Calculated properties

LAK with a full core hole on r²SCAN geometries predicts that an O atom (of a hydroxyl; neighbours Ga at 1.98 Å (which has 5 O), In at 2.20 Å (6 O), Zn at 2.30 Å (5 O); H at 0.969 Å; 0.97 Å from the defect) at interstitial H (charge +1; as a hydroxyl; nearest metals Zn at 2.5 Å, Ga at 2.5 Å, In at 2.6 Å, Zn at 2.6 Å and In at 2.9 Å) in amorphous-phase InGaZnO4 (remark: such values missed their lab check; a learned potential made the glass; includes a lasting rearrangement of the glass) has a ΔE_onset (O K-edge XAS, relative to the same atom without the defect) of 1.64 eV and an O K-edge absorption centroid shift relative to the same atom without the defect of 0.98 eV.